Calculated properties

| Compound | Symmetry | Case | Method | Remark | Result |
|---|---|---|---|---|---|
| alpha-quartz SiO2 | P3221 | Ag on Si's site, net spin 2 μB at charge +1 and 1 μB at charge 0 | r²SCAN | the same atoms are lower as another defect; one charge would lose its carrier to a band; from an extrapolated curve; such barriers missed their lab check, and real ones can be far lower | hole capture barrier from Marcus theory (initial charge state 0) 0.15 eV |
| diamond cubic silicon | Fd-3m | substitutional aluminum atom paired with a substitutional indium atom, net spin 0 μB at charge 0 and 1 μB at charge -1 | HISS | such barriers missed their lab check, and real ones can be far lower | Marcus-theory energy barrier to electron capture, initial charge 0 0.12 eV; hole capture barrier from Marcus theory (initial charge state -1) 0.22 eV |